Simulation summary

When Ni on Al's site in wurtzite AlN (P63mc) (charge -1, spin 1, about Cs symmetry, nucleus: Al with 4 N at 1.89 to 1.90 Å, 4.95 Å from the atom with the most spin) is calculated with DD-PBE0 on HSE06 geometries, the quadrupole coupling constant C_Q(²⁷Al) is 0.75 MHz and the spin-up minus spin-down electron count in the atom's Voronoi cell is 0.002 electrons.